{"compound": "ScTaC2", "space_group": "R-3m", "system": "(11-20) surface, 6.3 Å film", "method": "GGA-PBEsol", "E_vac − EF [eV]": 3.54}
{"compound": "tetragonal InAlP2", "space_group": "P-4m2", "system": "Ge substituting for Al, 1 in 8", "method": "r²SCAN", "a-axis lattice constant [Å]": 4.032, "cell parameter along the c axis [Å]": 11.34, "average nearest-neighbor distance at the 4-coordinate dopant site [Å]": 2.441, "lattice volume change on a per-atom basis [%]": 0.465}
{"compound": "orthorhombic B3As2Sb (100)", "space_group": "Imm2", "system": "6.9 Å film", "method": "revPBE", "remark": "doubtful: it includes the strain energy of another functional's geometry", "γ_surf [J/m^2]": 1.16}
{"compound": "hexagonal GaVC2 (11-20)", "space_group": "P63mc", "system": "5.0 Å film", "method": "HSE", "calculated direct gap Eg,dir [eV]": 1.155}